crystal; symmetry; case; functional; remark; Fermi contact hyperfine parameter a of ¹¹⁵In [MHz]; ¹¹⁵In anisotropic HF coupling A_aniso (A∥ = A_iso + 2A_aniso) [MHz]
bixbyite In2O3; Ia-3; Tc on In's site, charge +2, spin 1, on the In site with 6 O at a mean 2.19 Å, about C2 symmetry, nucleus: In with 6 O at 2.10 to 2.37 Å, 3.41 Å from the atom with the most spin, mean of 2 alike; r2SCAN on HSE06 geometries; the isotropic part lacks core polarization; 50.6; 1.49